Computed values

Calculations on the (110) surface of InPdRhY (F-43m) (7.0 Å film) with HSE06 yield a work function Φ of 3.63 eV.

Calculations on the (110) surface of ZnBa (Pm-3m) (16.9 Å film) with r²SCAN yield a work function Φ of 2.44 eV.

With LDA, we obtain for a sheet of Ca3Cu2O4Br2 (I4/mmm) (2 layers) (remark: doubtful) a work function Φ of 6.08 eV.

With HSEsol, we obtain for the (110) surface of CuTeSe (P213) (8.9 Å film) a work function Φ of 5.36 eV.

With HSE06, we obtain for the (100) surface of RuGeSi (P4/nmm) (10.2 Å film) (remark: doubtful) a work function Φ of 4.88 eV.

With HSE06, we obtain for the (100) surface of AlCo2YC (Cmcm) (3.8 Å film) a work function Φ of 3.87 eV.

Calculations on the (110) surface of Ni8PtCo4 (C2/m) (9.6 Å film) with HSE06 yield a work function Φ of 4.07 eV.

Calculations on a (100) film of CaAuGa (about 8 Å thick (on the ordered crystal's own axes)) with rev-vdW-DF2 yield a work function Φ of 3.03 eV.

Calculations on the (110) surface of InAg8Au2 (C2/m) (7.9 Å film) with TM yield a work function Φ of 4.25 eV.

Calculations on the (10-10) surface of SnPtU (P-62m) (19.0 Å film) with GGA-PBEsol yield a work function Φ of 3.40 eV.

With GGA-PBEsol, we obtain for the (110) surface of Mo4Cr5 (I4/mmm) (18.9 Å film) a work function Φ of 4.73 eV.

With r²SCAN, we obtain for the (100) surface of Ir3FeRu (C2/m) (9.7 Å film) (remark: doubtful) a work function Φ of 4.94 eV.

Calculations on the (010) surface of Ni2TaTiSi2 (Amm2) (3.9 Å film) with GGA-PBEsol yield a work function Φ of 4.59 eV.

With r²SCAN, we obtain for a 2D sheet of WNbSSe3 (Pmn21) (2 layers) (remark: doubtful) a work function Φ of 5.67 eV.

Calculations on the (001) surface of HgPd (P213) (13.0 Å film) with r²SCAN yield a work function Φ of 4.47 eV.

Calculations on the (100) surface of SrZn2Ge2 (P4/nmm) (8.7 Å film) with MS-B86bl yield a work function Φ of 3.59 eV.

With HISS, we obtain for the (110) surface of PdFeNb2 (P4/mmm) (6.0 Å film) a work function Φ of 4.11 eV.

With r²SCAN, we obtain for a (100) film of SrScHfPt2 (about 9 Å thick) a work function Φ of 3.45 eV.

With r2SCAN+SOC, we obtain for the (110) surface of AuRuTi2 (P4/mmm) (10.7 Å film) a work function Φ of 4.33 eV.

With r²SCAN, we obtain for the (001) surface of IrSr2N2 (I4/mmm) (12.4 Å film) a work function Φ of 1.50 eV.

With OFR2, we obtain for a (110) slab of Mg3Sr4 (about 9 Å thick, with Zn for the outermost Mg) a work function Φ of 2.53 eV.

Calculations on a (001) slab of MoTa4 (about 8 Å thick ({100} on the underlying cubic axes), with V for the outermost Ta) with GGA-PBEsol yield a work function Φ of 3.55 eV.

Calculations on the (001) surface of FeZn2 (I41/amd) (10.9 Å film) with r²SCAN yield a work function Φ of 4.39 eV.

Calculations on the (101) surface of Fe4NbHf5 (P4/mmm) (6.1 Å film) with GGA-PBEsol yield a work function Φ of 4.05 eV.